Computed values

Within r2SCAN+U, trigonal KCdPuBr6 (P-31c) is found to have a band centre from the valence band top (filled shells, Pu 5f) of -0.58 eV, an electrons per atom (filled shells, Br 4p) of 5.5 and a band centre from the valence band top (filled shells, Br 4p) of -1.95 eV. KCaInCl6 (P-31c) was studied in r2SCAN+rVV10, where its band centre from the valence band top (filled shells, Cl 3p) equals -0.91 eV. rhombohedral CdInPS (R3m) was studied in r2SCAN+rVV10, where its band centre from the valence band top (filled shells, P 3p) equals -2.15 eV, its electrons per atom (filled shells, S 3p) equals 5.1 and its band centre from the valence band top (filled shells, S 3p) equals -2.73 eV. Within r2SCAN+rVV10, monoclinic Cs2NiP2S6 (P21/c) is found to have a band centre from the valence band top (filled shells, S 3p) of -2.57 eV. Within r2SCAN+rVV10, orthorhombic K3Bi5Cu2S10 (Pnnm) is found to have a band centre from the valence band top (filled shells, Cu 3d) of -1.52 eV, an electrons per atom (filled shells, S 3p) of 4.8 and a band centre from the valence band top (filled shells, S 3p) of -2.96 eV. rhombohedral lead bromochloride (R-3m) was studied in r2SCAN+rVV10, where its band centre from the valence band top (filled shells, Cl 3p) equals -2.04 eV. orthorhombic Tl2AgCaCl5 (Cmc21) was studied in r2SCAN+rVV10, where its band centre from the valence band top (filled shells, Cl 3p) equals -2.38 eV. orthorhombic Ba3SiAs4 (Pnma) was studied in r2SCAN+rVV10, where its band centre from the valence band top (filled shells, As 4p) equals -1.66 eV. K2Ag2PaSe4 (C2/m) was studied in r2SCAN+rVV10, where its band centre from the valence band top (filled shells, Pa 5f) equals -0.94 eV, its electrons per atom (filled shells, Se 4p) equals 4.8 and its band centre from the valence band top (filled shells, Se 4p) equals -3.17 eV. Within r2SCAN+rVV10, CsScP2Se4S3 (C2) is found to have a band centre from the valence band top (filled shells, Se 4p) of -1.82 eV, an electrons per atom (filled shells, S 3p) of 4.6 and a band centre from the valence band top (filled shells, S 3p) of -2.61 eV. monoclinic PbFeBr5 (C2/c) was studied in r2SCAN+U+rVV10, where its band centre from the valence band top (filled shells, Br 4p) equals -2.15 eV. Within r2SCAN+rVV10, orthorhombic Gd2TeSe2 (Immm) is found to have a band centre from the valence band top (filled shells, Te 5p) of -1.30 eV, an electrons per atom (filled shells, Se 4p) of 4.6 and a band centre from the valence band top (filled shells, Se 4p) of -2.01 eV. rhombohedral KAgB2Br8 (R-3) was studied in r2SCAN+rVV10, where its band centre from the valence band top (filled shells, Br 4p) equals -2.16 eV. Pb5Te4Se (I4/mmm) was studied in r2SCAN+rVV10, where its band centre from the valence band top (filled shells, Te 5p) equals -2.11 eV, its electrons per atom (filled shells, Se 4p) equals 4.6 and its band centre from the valence band top (filled shells, Se 4p) equals -2.33 eV. rhombohedral HfHSeI (R3m) was studied in r2SCAN+rVV10, where its band centre from the valence band top (filled shells, I 5p) equals -3.28 eV. Within r2SCAN+rVV10, KBiHgS3 (P21/m) is found to have a band centre from the valence band top (filled shells, Hg 5d) of -6.21 eV, an electrons per atom (filled shells, S 3p) of 4.9 and a band centre from the valence band top (filled shells, S 3p) of -1.78 eV. orthorhombic SnAtBr (Pnma) was studied in r2SCAN+rVV10, where its band centre from the valence band top (filled shells, Br 4p) equals -2.57 eV. Within r2SCAN+rVV10, monoclinic MnSb2S4 is found to have a band centre from the valence band top (filled shells, S 3p) of -3.42 eV. rhombohedral Na2ZnGeBr6 (R3) was studied in r2SCAN+rVV10, where its band centre from the valence band top (filled shells, Br 4p) equals -2.03 eV. Within r²SCAN, monoclinic K2MgPuS4 (P2/m) is found to have a band centre from the valence band top (filled shells, S 3p) of -1.87 eV. monoclinic CsK2AcCl6 (P21/c) was studied in r2SCAN+rVV10, where its band centre from the valence band top (filled shells, Ac 5f) equals -0.55 eV, its electrons per atom (filled shells, Cl 3p) equals 5.6 and its band centre from the valence band top (filled shells, Cl 3p) equals -0.61 eV. Within r2SCAN+rVV10, orthorhombic Cs3Ge2Br3Cl4 (Imm2) is found to have a band centre from the valence band top (filled shells, Br 4p) of -3.02 eV, an electrons per atom (filled shells, Cl 3p) of 5.6 and a band centre from the valence band top (filled shells, Cl 3p) of -3.50 eV. Within r2SCAN+rVV10, trigonal Pb2AtBr3 (P3m1) is found to have a band centre from the valence band top (filled shells, Br 4p) of -2.20 eV. Within r2SCAN+rVV10, orthorhombic RaGdCuTe3 (Cmcm) is found to have a band centre from the valence band top (filled shells, Te 5s) of -10.81 eV, an electrons per atom (filled shells, Te 5p) of 4.9 and a band centre from the valence band top (filled shells, Te 5p) of -2.44 eV. Within r2SCAN+rVV10, trigonal Bi2Se2IBr (P3m1) is found to have a band centre from the valence band top (filled shells, I 5p) of -1.75 eV, an electrons per atom (filled shells, Br 4p) of 5.4 and a band centre from the valence band top (filled shells, Br 4p) of -2.48 eV. Within r2SCAN+rVV10, KPbRhCl6 (P-31c) is found to have a band centre from the valence band top (filled shells, Rh 4d) of -2.24 eV, an electrons per atom (filled shells, Cl 3p) of 5.4 and a band centre from the valence band top (filled shells, Cl 3p) of -2.64 eV. Within r2SCAN+rVV10, monoclinic K2Li2ThTe4 (C2/m) is found to have a band centre from the valence band top (filled shells, Te 5s) of -9.71 eV, an electrons per atom (filled shells, Te 5p) of 4.9 and a band centre from the valence band top (filled shells, Te 5p) of -1.28 eV. orthorhombic CrThS3 (Pnma) was studied in r²SCAN, where its band centre from the valence band top (filled shells, S 3p) equals -3.84 eV. monoclinic KBa2AcS4 (P2/m) was studied in r2SCAN+rVV10, where its band centre from the valence band top (filled shells, Ac 5f) equals -2.12 eV, its electrons per atom (filled shells, S 3p) equals 5.2 and its band centre from the valence band top (filled shells, S 3p) equals -1.15 eV. Within r2SCAN+rVV10, Rb3PaTe4 (Cmmm) is found to have a band centre from the valence band top (filled shells, Te 5s) of -9.89 eV, an electrons per atom (filled shells, Te 5p) of 4.7 and a band centre from the valence band top (filled shells, Te 5p) of -1.43 eV. monoclinic Ba3SrBi6Se13 (P21/m) was studied in r2SCAN+rVV10, where its band centre from the valence band top (filled shells, Se 4p) equals -2.04 eV. LuCuS2 (Pnma) was studied in r²SCAN, where its band centre from the valence band top (filled shells, S 3p) equals -3.42 eV.